Computed values

TASK on r2SCAN geometries run on Ge (Fd-3m) doped with 0.781 at.% substitutional Pb (3.4×10²⁰ cm⁻³), periodic dopants in charge state q = 0, undoped lattice parameters from r2SCAN, w/o SOC, CB edge taken as E_c(L) (remark: not checked against measurements) finished: position of the Γ conduction-band minimum relative to E_c before doping = -0.077 eV, change from undoped to doped in the band-edge-referenced energy of the conduction valley at k = 0 = 0.004 eV, E_c(0.81 ΓX) − E_CBM in the undoped host = 0.439 eV, change from undoped to doped in the band-edge-referenced energy of the conduction valley 0.81 of the way from the zone centre to X = -0.001 eV